Calculations on Bi3InTe6 (R3m, #160) with rev-vdW-DF2 yield a formation enthalpy of -0.23 eV per atom.
With r2SCAN+rVV10, we obtain for KMgSb (P4/nmm, #129) a formation enthalpy of -0.74 eV per atom.
With r2SCAN, we obtain for half-Heusler ZrPtSn a formation enthalpy of -1.15 eV per atom.
With r2SCAN, we obtain for Rb2Zn3O4 (C2/c, #15) a formation enthalpy of -1.56 eV per atom.
With r2SCAN, we obtain for Nb11Al4 (P2/m, #10) a formation enthalpy of -0.25 eV per atom.
Calculations on Sc3Zr2Si3 (P63/mcm) with r2SCAN yield a formation enthalpy of -0.79 eV per atom.
With r2SCAN+rVV10, we obtain for NdAsO4 (I4_1/amd, #141) a formation enthalpy of -2.61 eV per atom.
With r2SCAN, we obtain for NiRhAs6 (C2/m, #12) a formation enthalpy of -0.32 eV per atom.
Calculations on Ge11CN16 (Pm) with r2SCANh yield a formation enthalpy of -0.04 eV per atom.
With r2SCAN, we obtain for CdTi2O5 (Cmcm, #63) a formation enthalpy of -2.80 eV per atom.
With r2SCAN, we obtain for SrMg2Au4 (I4/mmm, #139) a formation enthalpy of -0.67 eV per atom.
With r2SCANh, we obtain for Ag16Ga7Al8VS32 (I-4, #82) a formation enthalpy of -0.82 eV per atom.